Calculated properties

Crystal & Case & Functional & Result \\
\hline
gaseous GeS2⁻ & doublet, anion of: germanium disulfide & ωB97X-D3(BJ) & Ge-S distance (center to ligand) 2.091 Å; S-Ge-S angle 132 degrees \\
gaseous Ge(SH)⁻ & triplet, anion of: (sulfanyl)germanium & ωB97X-D3(BJ) & Ge-S distance 2.367 Å \\